Simulation summary

Formula, System, Functional, Remark, T_max of the ALD window (temperature scan from 50 to 400 °C) [°C]
"Rh deposition on a Rh(111) substrate by thermal ALD with sequential exposures to Rh(C5H5)(1,3-C4H6), NH₃ and finally H₂", "doses: 10 Pa for 2 s then 100 Pa for 10 s then 100 Pa for 10 s, with 5 s purges", a mean-field microkinetic model on r2SCAN+rVV10//rev-vdW-DF2 (worse than guessing on published processes), "this model missed its lab check; the precursor already loosens a ligand as it lands; the model has no sink for the precursor's carbon, so any that stays limits growth; no sign that the precursor is stable; the slab's lower magnetic state isn't used; the window has gaps", 400